{"formula": "tetragonal LaRu2Ge2", "sg": "I4/mmm", "case": "pressure: 8 GPa", "xc": "DFT (LDA)", "mean density of states in a window of roughly ±0.2 eV centred on E_F [states/eV per atom]": 0.452}
{"formula": "monoclinic TiSn2Se6", "sg": "C2/m", "case": "-1.5% strain applied along the [010] axis", "xc": "DFT (LDA)", "mean density of states in a window of roughly ±0.2 eV centred on E_F [states/eV per atom]": 0.324}
{"formula": "hexagonal WReSe4", "sg": "P-6m2", "xc": "DFT-PBE", "mean density of states in a window of roughly ±0.2 eV centred on E_F [states/eV per atom]": 0.562}
{"formula": "Fe3Au", "sg": "Pm-3m", "xc": "DFT-r2SCAN", "mean density of states in a window of roughly ±0.2 eV centred on E_F [states/eV per atom]": 0.963, "average electron speed at the Fermi level [10⁵ m/s]": 3.096, "spin polarisation in the vicinity of the Fermi level [%]": -69.37, "shear modulus (VRH average) [GPa]": 4.70, "VRH Young's modulus [GPa]": 13.96, "stiffness matrix element C11 [GPa]": 172.3}